Calculations on the orthorhombic TiZrPb₂O₆(010) surface (space group Amm2) (4.0 Å film) with LDA yield an electron affinity of 4.08 eV.
With r2SCAN, we obtain for the tetragonal Si₄C(100) surface (space group I4̄m2) (3.5 Å film) an electron affinity of 4.40 eV.
With PBEsol, we obtain for the trigonal AlGaPSb(112̄0) surface (space group P3m1) (4.1 Å film) an electron affinity of 3.93 eV.
With HSE06, we obtain for the (110) surface of ScInN2 (space group P4/mmm) (9.0 Å film) an electron affinity of 3.12 eV.